Ag11CuSn4 in No. 42 by r²SCAN → density of states within about 0.4 eV of the Fermi level 0.243 states/eV per atom
NbCoCu in No. 74 by PBEsol → net moment 0.10 μB per atom
AlNb in P4/mmm, on the lattice of AlMn by WC → theoretical band gap 0.00 eV
SiWO4 in No. 65 by PBE → energy of formation -2.16 eV per atom
CaFeGeO4 in Pnma by PBE+U → volume 13.6 Å³ per atom
MgMnSeTe in Pm, +2% uniaxial strain along [001] by PBE → theoretical band gap 0.00 eV
ordered Mg0.5Zn0.5O in No. 12, -2.4% uniaxial deformation along [100] by rigid-ion Morse (force field) → energy relative to the unstrained cell 4.755 meV/atom, uniaxial stress, positive in tension -6.724 GPa
CoCuAl2 in No. 225, same cell size and shape as RhCuAl2 by PBE → theoretical band gap 0.00 eV
RbOH in No. 11 by GW (G₀W₀@PBEsol) → theoretical smallest direct gap 5.790 eV
ordered TiGa0.5Al0.5 in No. 65 by PBE → bulk modulus 115 GPa
CO2 in P6222 by PBEsol → lowest optical phonon at the zone centre (negative if imaginary) -244.7 cm⁻¹
InF3 in No. 221, same cell size and shape as ScF3 by PBE0 → theoretical band gap 7.38 eV [measured: unstrained InF3 (R-3c): band gap 8.2 eV]
cubic perovskite KZnF3, -1% uniaxial deformation along [001] by PBE+D3 (remark: doubtful) → hole mass (harmonic mean over directions) 1.112 m_e
La2YLuO6 in No. 156 by PBE0 → theoretical smallest direct gap 5.920 eV
TiSi3C4 in P3m1 by HSE06 → theoretical band gap 1.81 eV
Sr2PbMgNb2O9 in P-3m1, at 10 GPa by PBEsol → theoretical smallest direct gap 3.136 eV
CdPb3O4, freestanding sheet, isotropic in-plane strain of +2.4% by rev-vdW-DF2 → mean distance to the nearest neighbour 2.326 Å, height between the outermost atoms 6.250 Å, shortest distance from O to its first shell of neighbours 2.220 Å, longest distance from O to its first shell of neighbours 2.391 Å
Mg2SiGeO6 in No. 146, (0001) in-plane biaxial strain of +1% by LDA → volume 9.2 Å³ per atom
LiInO2 in No. 141, (001) in-plane biaxial strain of -1.5% by PBEsol → theoretical smallest direct gap 2.560 eV
SrGeS3 in No. 155 by PW91 (remark: doubtful) → density of states within about 0.2 eV of the Fermi level 0.081 states/eV per atom
NaCl-type NaBr, +3% uniaxial deformation along [001] by PBE → lowest optical phonon at the zone centre (negative if imaginary) 88.70 cm⁻¹, mean electronic relative permittivity 2.813, long-wavelength refractive index (mean over directions) 1.677, birefringence (extraordinary less ordinary index) 0.003 [measured: unstrained NaBr (Fm-3m): electronic permittivity 2.59; unstrained NaBr (rock-salt, Fm-3m): refractive index 1.6355 (at 656 nm)]
HfCl3 in No. 193 by PBE+D3(BJ) (remark: doubtful) → density of states within about 0.2 eV of the Fermi level 0.368 states/eV per atom
Sc3InAlN5 in No. 160, (0001) in-plane biaxial strain of +3% by PBEsol → hole mass (harmonic mean over directions) 0.600 m_e, mean in-plane stress, positive in tension 13.14 GPa
CrGe2S3 in No. 71, -1.2% uniaxial deformation along [001] by PBEsol → density of states within about 0.2 eV of the Fermi level 0.261 states/eV per atom, spin polarisation near the Fermi level 99.67 %, largest spin moment on one atom 3.504 μB, energy relative to the unstrained cell 0.717 meV/atom, uniaxial stress, positive in tension -0.970 GPa